Simulation summary

Compound & Space group & Functional & Result \\
\hline
monoclinic Ba$_{12}$GaSi$_{3}$S$_{20}$ & Pm & r2SCAN+rVV10 & nearest neighbours (Si–S) 2.10 Å; nearest neighbours (Ga–S) 2.22 Å; nearest neighbours (Ba–S) 2.99 Å; nearest neighbours (S–S) 3.11 Å \\
Cs3Ta2AsS11 & P21/c & r2SCAN+rVV10 & nearest neighbours (S–S) 2.07 Å; nearest neighbours (Ta–S) 2.22 Å; nearest neighbours (As–S) 2.23 Å; nearest neighbours (Cs–S) 3.38 Å \\
tetragonal CrMn$_{2}$GaC & P4/mmm & DFT-r2SCAN & nearest neighbours (Cr–C) 1.94 Å; nearest neighbours (Mn–C) 1.98 Å; nearest neighbours (Mn–Ga) 2.77 Å \\
Cl$_6$I$_2$Na$_3$U & C2/m, No. 12 & r2SCAN+U & nearest neighbours (U–Cl) 2.54 Å; nearest neighbours (Na–I) 2.99 Å \\